First-principles data

Calculations on a neutral Ba monovacancy (next to 3 O and 3 S) in Ba₃OS₂ (space group P-3m1) (24-atom host supercell, chemical potentials taken from the elemental phases) with DFT-PBEsol yield a formation energy of 6.56 eV.
Calculations on a neutral Ga-on-Mg antisite (next to 2 Ga and 10 Mg) in Mg14GaSn (space group P-6m2) (32-atom cell, from the pure elements) with MACE-MPA-0 (machine-learned potential) yield a formation energy of -0.21 eV.
With r²SCAN+SOC, we obtain for a neutral Hf monovacancy (site 2 of 2) in Hf₃N₆Sc₂Y (space group C2/m) (36-atom host supercell, chemical potentials taken from the elemental phases) (remark: doubtful: it includes the strain energy of another functional's geometry) a formation energy of 3.34 eV.
Calculations on a neutral Ti monovacancy (site 2 of 2) in MoSeTe₃Ti (space group P3m1) (36-atom host supercell, chemical potentials taken from the elemental phases) with DFT-HSE06 (remark: doubtful: it includes the strain energy of another functional's geometry) yield a formation energy of 3.87 eV.
Calculations on a neutral Pt-on-Ti antisite (site 2 of 2) in Ti2Pt2Se7Te (space group Pm) (24-atom cell, from the pure elements) with DFT-PBEsol (remark: doubtful: it includes the strain energy of another functional's geometry) yield a formation energy of 2.95 eV.
With DFT-r2SCAN, we obtain for a neutral Ni vacancy in Ta2V3Ni (space group R-3m) (24-atom cell, from the pure elements) a formation energy of 3.24 eV.
With DFT-r2SCAN, we obtain for a neutral Ag monovacancy in Ag₂FePd₉ (space group P4/mmm) (24-atom host supercell, chemical potentials taken from the elemental phases) (remark: doubtful: it includes the strain energy of another functional's geometry) a formation energy of 1.25 eV.
Calculations on a neutral Pd monovacancy (site 3 of 7) in BiCuPd₁₄ (space group Amm2) (32-atom host supercell, chemical potentials taken from the elemental phases) with MS-PBEl (remark: doubtful: it includes the strain energy of another functional's geometry) yield a formation energy of 1.09 eV.
With optB88-vdW, we obtain for a neutral Zn vacancy in Sr2Rh3Zn (space group R-3m) (24-atom cell, from the pure elements) (remark: doubtful: it includes the strain energy of another functional's geometry) a formation energy of 2.20 eV.
With PET-MAD-S 1.6 (machine-learned potential), we obtain for a neutral Cu interstitial in cubic BaSnO3 (space group Pm-3m) (40-atom cell, from the pure elements) a formation energy of 3.38 eV.
Calculations on a neutral Sn monovacancy in AuCuSn (space group F-43m) (24-atom host supercell, chemical potentials taken from the elemental phases) with WC (remark: doubtful: it includes the strain energy of another functional's geometry) yield a formation energy of 2.51 eV.
With DFT-HSE06, we obtain for a neutral W vacancy (next to 4 Pd, 6 Pt and 2 W) in W2Pt3Pd (space group Pmm2) (36-atom cell, from the pure elements) (remark: doubtful: it includes the strain energy of another functional's geometry) a formation energy of 2.23 eV.
Calculations on a neutral Bi monovacancy (site 1 of 2) in Bi₂KO₆Sb (space group R3) (40-atom host supercell, chemical potentials taken from the elemental phases) with DFT-HSE06 (remark: doubtful: it includes the strain energy of another functional's geometry) yield a formation energy of 4.77 eV.
With DFT-r2SCAN, we obtain for a neutral Rh monovacancy (site 1 of 3) in Ir₂Rh₃ (space group P-1) (Rh-rich limit, 30-atom supercell) a formation energy of 1.91 eV.
With DFT-r2SCAN, we obtain for a neutral Sc monovacancy in Ga₂LaSc₂ (space group I4/mmm) (25-atom host supercell, chemical potentials taken from the elemental phases) a formation energy of 1.95 eV.
With PET-MAD-S 1.6 (machine-learned potential), we obtain for neutral interstitial Cu in Cd₃Hg₃S₂Te₄ (space group Pm) (24-atom host supercell, chemical potentials taken from the elemental phases) a formation energy of 0.68 eV.
With mBEEF, we obtain for a neutral N interstitial in NiAu2Zn (space group P4/mmm) (32-atom cell, from the pure elements) (remark: doubtful: it includes the strain energy of another functional's geometry) a formation energy of 2.30 eV.
With AM05, we obtain for a neutral native Co interstitial in CaCoRuSi₂ (space group I-4m2) (25-atom host supercell, chemical potentials taken from the elemental phases) (remark: doubtful: it includes the strain energy of another functional's geometry) a formation energy of 1.44 eV.
Calculations on neutral antisite Gd on the In sublattice in Au₂GdIn (space group Fm-3m) (32-atom host supercell, chemical potentials taken from the elemental phases) with DFT-PBEsol yield a formation energy of -0.27 eV.
Calculations on a neutral Se monovacancy (site 1 of 2) in AsSc₅Se₄ (space group Immm) (30-atom host supercell, chemical potentials taken from the elemental phases) with DFT (LDA) (remark: doubtful: it includes the strain energy of another functional's geometry) yield a formation energy of 4.14 eV.
Calculations on a neutral native Nb interstitial in C₃NbTaTi₂ (space group R3m) (28-atom host supercell, chemical potentials taken from the elemental phases) with DFT-PBEsol yield a formation energy of 4.97 eV.
Calculations on a neutral Ir monovacancy in Co₃Ir₃MoW (space group P-6m2) (24-atom host supercell, chemical potentials taken from the elemental phases) with DFT-r2SCAN (remark: doubtful) yield a formation energy of 3.34 eV.
Calculations on neutral antisite Si on the Co sublattice (next to 1 Al and 7 Si) in AlCo₃Si₅ (space group P-1) (36-atom host supercell, chemical potentials taken from the elemental phases) with DFT-r2SCAN yield a formation energy of 1.25 eV.
Calculations on a neutral Ir vacancy (next to 5 Al, 4 Cu, 2 Ir and 1 Mo) in MoIr4Cu3Al4 (space group C2) (36-atom cell, from the pure elements) with DFT-HSE06 (remark: doubtful: it includes the strain energy of another functional's geometry) yield a formation energy of 2.73 eV.